[harmonic transition-state theory on RPBE//rev-vdW-DF2] *SiH4 → *SiH3 + *H on Mo3Si(110) (Si-terminated): log10 of the forward rate constant in s⁻¹ at 200 °C = 11.1, log10 of the forward rate constant in s⁻¹ at 300 °C = 11.5, log10 of the forward rate constant in s⁻¹ at 400 °C = 11.9, log10 of the backward rate constant in site⁻¹ s⁻¹ at 300 °C and unit coverages = 13.1, log10 of the reactive sticking coefficient at 300 °C = 0.0
[r2SCAN+rVV10] Ge(100)-2×1 saturated with one OH and one H per dimer (OH groups aligned on one side of the row), band of the Ge-O stretch of OH bonded to Ge (2 modes per cell) at the reacting site after the step O-H* + SiMe3(NMe2) → O-SiMe3* + HNMe2, A_cell = 1.3 nm² (remark: the product may have lower forms): lower end of the band's harmonic frequency range = 652 cm⁻¹, maximum harmonic wavenumber among the band's modes = 656 cm⁻¹